Task: estimate the LC-ωPBE-D3(BJ)/SMD//B3LYP-D4 result for the aqueous oxidation of the Si-Si bond of Si(OH)3-SiH2BH3⁻ (a cluster model of boron-doped silicon) by peracetic acid (1 M etchant, +3 explicit H2O, multi-step oxidation) (remark: this method missed its lab check).
Answer: ΔG‡(25 °C, largest rise from reactants or any earlier minimum) 98.8 kJ/mol and base-10 logarithm of the per-bond Eyring rate in s⁻¹ at 25 °C and an etchant concentration of 1 mol L⁻¹ -4.5

Task: estimate the ωB97M-V/SMD//B3LYP-D4 result for HF-mediated hydrolytic cleavage of the Si–Br bond of SiH3-Br in water (with 3 extra explicit water molecules and 1 M etchant, via an associative route) (remark: this method missed its lab check; another of the molecules may react from a side branch more easily; another path, with a much lower barrier, may be taken instead; rough, as its top isn't a saddle).
Answer: ΔG‡(25 °C, largest rise from reactants or any earlier minimum) 30.0 kJ/mol and base-10 logarithm of the per-bond Eyring rate in s⁻¹ at 25 °C and an etchant concentration of 1 mol L⁻¹ 7.5

Q: What does PBE0-D3(BJ)/SMD//B3LYP-D4 give for acidic Sn–N hydrolysis of SnF3-NHSn(OH)3 (oxidized Sn nitride surface cluster) with H3O⁺(aq) (3 more waters included explicitly, 1 mol dm⁻³ etchant, proceeds by hydrolysis) (remark: this method missed its lab check; the metal has fewer neighbors than in many solids, so may react far more easily than its film; the metal may hold too few waters; ωB97M-V's barriers on metals are below measured ones; forms with a further bridge, which can be much lower, were left out)?
A: The ΔG‡(25 °C, largest rise from reactants or any earlier minimum) is 88.8 kJ/mol and the base-10 logarithm of the per-bond Eyring rate in s⁻¹ at 25 °C and an etchant concentration of 1 mol L⁻¹ is -2.8.

Q: What does r²SCAN-D4/SMD//B3LYP-D4 give for Si-C scission in SiF3-C6H5 by H3O⁺-mediated hydrolysis in water, modelling a low-k film before or after plasma exposure (3 additional explicit water molecules, 1 M etchant, associative pathway, not the lowest path found) (remark: this method missed its lab check; probably too high, as the hydronium must stay beside the bond)?
A: The ΔG‡(25 °C, largest rise from reactants or any earlier minimum) is 130.4 kJ/mol.

Task: estimate the ωB97M-V/C-PCM//B3LYP-D4 result for aqueous-phase Si–Si bond scission by water (aided by H3PO4) in the SiHF2-SiH3 cluster model of Si (with 3 extra explicit water molecules and 1 M etchant, via an associative route) (remark: this method missed its lab check).
Answer: ΔG‡(25 °C, largest rise from reactants or any earlier minimum) 110.9 kJ/mol and base-10 logarithm of the per-bond Eyring rate in s⁻¹ at 25 °C and an etchant concentration of 1 mol L⁻¹ -6.6

Q: What does r²SCAN-D4/SMD//B3LYP-D4 give for In–O bond cleavage in InCl2(H2O)-OIn(OH)2(H2O) (a cluster model of In2O3) by OH⁻ in aqueous solution (3 more waters included explicitly, 1 mol dm⁻³ etchant, proceeds by hydrolysis) (remark: this method missed its lab check; the metal has fewer neighbors than in many solids, so may react far more easily than its film; the metal may hold too few waters; ωB97M-V's barriers on metals are below measured ones; forms with a further bridge, which can be much lower, were left out)?
A: The ΔG‡(25 °C, largest rise from reactants or any earlier minimum) is 27.2 kJ/mol and the base-10 logarithm of the per-bond Eyring rate in s⁻¹ at 25 °C and an etchant concentration of 1 mol L⁻¹ is 8.0.

Task: estimate the r²SCAN-D4/SMD//B3LYP-D4 result for the aqueous cleavage of the Si-O bond of Si(OH)3-OC2H5 (a cluster model of deposited SiO2) by H3PO4 (3 further explicit waters, etchant at 1 mol/L, associative path) (remark: this method missed its lab check).
Answer: ΔG‡(25 °C, largest rise from reactants or any earlier minimum) 50.9 kJ/mol and base-10 logarithm of the per-bond Eyring rate in s⁻¹ at 25 °C and an etchant concentration of 1 mol L⁻¹ 3.9

Q: What does LC-ωPBE-D3(BJ)/SMD//B3LYP-D4 give for the aqueous cleavage of the Si-Si bond of Si(OH)3-Si(SiH3)(GeH3)2 (a cluster model of SiGe) by F⁻ (3 further explicit waters, etchant at 1 mol/L, associative path) (remark: this method missed its lab check)?
A: The ΔG‡(25 °C, largest rise from reactants or any earlier minimum) is 49.9 kJ/mol and the base-10 logarithm of the per-bond Eyring rate in s⁻¹ at 25 °C and an etchant concentration of 1 mol L⁻¹ is 4.0.

Task: estimate the LC-ωPBE-D3(BJ)/SMD//B3LYP-D4 result for water attack on cluster-modeled SiO2 (Si(OH)3-OSi(OSiH3)3) with Si-O bond rupture in aqueous solution (microsolvated by 3 additional waters, in pure water, associative channel, not the lowest located) (remark: this method missed its lab check).
Answer: ΔG‡(25 °C, largest rise from reactants or any earlier minimum) 76.1 kJ/mol

Task: estimate the ωB97M-V/C-PCM//B3LYP-D4 result for the acid hydrolysis of the Si–C bond in SiF3-CH2CH2SiH3 (a cluster model of SiC or SiCO) by H3O⁺ in aqueous solution (with 3 extra explicit water molecules and 1 M etchant, via an associative route) (remark: this method missed its lab check; probably too high, as the hydronium must stay beside the bond).
Answer: ΔG‡(25 °C, largest rise from reactants or any earlier minimum) 197.1 kJ/mol and base-10 logarithm of the per-bond Eyring rate in s⁻¹ at 25 °C and an etchant concentration of 1 mol L⁻¹ -21.7

Task: estimate the ωB97M-V/C-PCM//B3LYP-D4 result for the aqueous cleavage of the Si-N bond of the silicon oxynitride cluster model Si(OSiH3)2(NH2)-NHSiH3 by HF with HCl (explicit solvation by 3 extra waters, 1 molar etchant in preassociated form, associative channel) (remark: this method missed its lab check; probably overstates the barrier, as another protonated group would leave first; another path, with a much lower barrier, may be taken instead; ωB97M-V's Si-N barriers are far below those from measured etch rates).
Answer: ΔG‡(25 °C, largest rise from reactants or any earlier minimum) 29.7 kJ/mol and per-bond log10 TST rate (rate in s⁻¹) for 1 M preassociated etchant at T = 25 °C 7.6

Task: estimate the ωB97M-V/C-PCM//B3LYP-D4 result for the aqueous cleavage of the In-O bond of InCl2(H2O)-OIn(OH)2(H2O) (a cluster model of In2O3) by H3PO4 (3 further explicit waters, etchant at 1 mol/L, a path on which the metal first binds the new group) (remark: this method missed its lab check; the metal has fewer neighbors than in many solids, so may react far more easily than its film; the metal may hold too few waters; ωB97M-V's barriers on metals are below measured ones; forms with a further bridge, which can be much lower, were left out).
Answer: ΔG‡(25 °C, largest rise from reactants or any earlier minimum) 42.2 kJ/mol and base-10 logarithm of the per-bond Eyring rate in s⁻¹ at 25 °C and an etchant concentration of 1 mol L⁻¹ 5.4

Task: estimate the r²SCAN-D4/SMD//B3LYP-D4 result for the breaking of the Si–O bond by aqueous H3PO4 in a Si(OH)3-OSi(NH2)3 cluster representing silicon oxynitride (with 3 extra explicit water molecules and 1 M etchant, via an associative route) (remark: this method missed its lab check).
Answer: ΔG‡(25 °C, largest rise from reactants or any earlier minimum) 63.1 kJ/mol and base-10 logarithm of the per-bond Eyring rate in s⁻¹ at 25 °C and an etchant concentration of 1 mol L⁻¹ 1.7

Q: What does PBE0-D3(BJ)/SMD//B3LYP-D4 give for cleavage of the Ti–O bond of Ti(OSiH3)2(OH)–OSiH3, a molecular model of titanium silicate, by HF together with H3O⁺ in water (pathway with the new ligand coordinating to the metal first, 3 additional explicit waters, preformed etchant complex at 1 mol/L) (remark: this method missed its lab check; the metal has fewer neighbors than in many solids, so may react far more easily than its film; the metal may hold too few waters; ωB97M-V's barriers on metals are below measured ones; forms with a further bridge, which can be much lower, were left out)?
A: The ΔG‡(25 °C, largest rise from reactants or any earlier minimum) is 30.4 kJ/mol and the per-bond log10 TST rate (rate in s⁻¹) for 1 M preassociated etchant at T = 25 °C is 7.5.

Q: What does PBE0-D3(BJ)/SMD//B3LYP-D4 give for Si–N bond cleavage in SiF3-N(CH3)2 (a cluster model of SiCN) by OH⁻ in aqueous solution (with 3 extra explicit water molecules and 1 M etchant, via an associative route) (remark: this method missed its lab check; ωB97M-V's Si-N barriers are far below those from measured etch rates)?
A: The ΔG‡(25 °C, largest rise from reactants or any earlier minimum) is 48.5 kJ/mol and the base-10 logarithm of the per-bond Eyring rate in s⁻¹ at 25 °C and an etchant concentration of 1 mol L⁻¹ is 4.3.

Task: estimate the r²SCAN-D4/SMD//B3LYP-D4 result for H3PO4-facilitated water attack on cluster-modeled SiO2 (SiF3-OSi(OSiH3)3) with Si-O bond rupture in an aqueous medium (with 3 extra explicit water molecules and 1 M etchant, via an associative route) (remark: this method missed its lab check).
Answer: ΔG‡(25 °C, largest rise from reactants or any earlier minimum) 33.6 kJ/mol and base-10 logarithm of the per-bond Eyring rate in s⁻¹ at 25 °C and an etchant concentration of 1 mol L⁻¹ 6.9

Q: What does PBE0-D3(BJ)/SMD//B3LYP-D4 give for the aqueous cleavage of the Zn-O bond of Zn(OH)(H2O)2-OZn(OH)(H2O)2 (a cluster model of an oxide of In, Ga, Zn or Sn, such as IGZO or ITO) by Cl⁻ (3 additional explicit water molecules, 1 M etchant, pathway in which the metal first binds the incoming group) (remark: this method missed its lab check; the metal has fewer neighbors than in many solids, so may react far more easily than its film; the metal may hold too few waters; ωB97M-V's barriers on metals are below measured ones; forms with a further bridge, which can be much lower, were left out)?
A: The ΔG‡(25 °C, largest rise from reactants or any earlier minimum) is 49.5 kJ/mol and the base-10 logarithm of the per-bond Eyring rate in s⁻¹ at 25 °C and an etchant concentration of 1 mol L⁻¹ is 4.1.

Task: estimate the r²SCAN-D4/SMD//B3LYP-D4 result for the breaking of the silicon–oxygen bond of Si(OSiH3)(OH)F-OSiH3, a cluster mimicking SiO2, by the F⁻ anion with the NH4⁺ cation in water (reactants plus 3 explicit H2O, preformed etchant complex conc. 1 M, associative mechanism, alt. to lowest path found) (remark: this method missed its lab check).
Answer: ΔG‡(25 °C, largest rise from reactants or any earlier minimum) 57.8 kJ/mol

Q: What does ωB97M-V/C-PCM//B3LYP-D4 give for F⁻ attack on a Ge(OH)3-OGe(OH)3 cluster representing GeO2 with Ge–O bond rupture in aqueous medium (with 2 extra explicit water molecules and 1 M etchant, via an associative route) (remark: this method missed its lab check)?
A: The ΔG‡(25 °C, largest rise from reactants or any earlier minimum) is 58.2 kJ/mol and the base-10 logarithm of the per-bond Eyring rate in s⁻¹ at 25 °C and an etchant concentration of 1 mol L⁻¹ is 2.6.

Q: What does ωB97M-V/C-PCM//B3LYP-D4 give for NH3-facilitated water attack on cluster-modeled SiCN (Si(CH3)(OH)2-NHSiH3) with Si-N bond rupture in an aqueous medium (with 3 extra explicit water molecules and 1 M etchant, via an associative route) (remark: this method missed its lab check; ωB97M-V's Si-N barriers are far below those from measured etch rates)?
A: The ΔG‡(25 °C, largest rise from reactants or any earlier minimum) is 85.2 kJ/mol and the base-10 logarithm of the per-bond Eyring rate in s⁻¹ at 25 °C and an etchant concentration of 1 mol L⁻¹ is -2.1.

Task: estimate the LC-ωPBE-D3(BJ)/SMD//B3LYP-D4 result for the aqueous cleavage of the Si-N bond of SiF3-NHSiF3 (a cluster model of silicon nitride) by water (helped by H3PO4) (3 further explicit waters, etchant at 1 mol/L, associative path) (remark: this method missed its lab check; ωB97M-V's Si-N barriers are far below those from measured etch rates).
Answer: ΔG‡(25 °C, largest rise from reactants or any earlier minimum) 44.4 kJ/mol and base-10 logarithm of the per-bond Eyring rate in s⁻¹ at 25 °C and an etchant concentration of 1 mol L⁻¹ 5.0

Q: What does r²SCAN-D4/SMD//B3LYP-D4 give for Si(OH)F2–OSiH3 + H3O⁺(aq) (Si–O acid hydrolysis, SiO2 cluster model) (etchant 1 mol dm⁻³, 1 additional explicit solvent water, associative mechanism) (remark: this method missed its lab check; with so few waters the barrier may be far off)?
A: The ΔG‡(25 °C, largest rise from reactants or any earlier minimum) is 104.1 kJ/mol and the base-10 logarithm of the per-bond Eyring rate in s⁻¹ at 25 °C and an etchant concentration of 1 mol L⁻¹ is -5.4.

Q: What does LC-ωPBE-D3(BJ)/SMD//B3LYP-D4 give for the aqueous oxidation of the Si-Si bond of Si(OSiH3)(SiH3)(OH)-SiH3 (a cluster model of silicon with oxygen) by peracetic acid (explicit solvation by 3 extra H2O, etchant conc. 1 M, nonconcerted oxidation, alternate mechanism to the lowest found) (remark: this method missed its lab check)?
A: The ΔG‡(25 °C, largest rise from reactants or any earlier minimum) is 96.8 kJ/mol.

Task: estimate the r²SCAN-D4/SMD//B3LYP-D4 result for the aqueous cleavage of the Si-Si bond of SiF3-SiH2CH3 (a cluster model of carbon-doped silicon) by water (microsolvated by 3 additional waters, in pure water, associative channel, not the lowest located) (remark: this method missed its lab check; a structure keeps a stray imaginary mode).
Answer: ΔG‡(25 °C, largest rise from reactants or any earlier minimum) 108.3 kJ/mol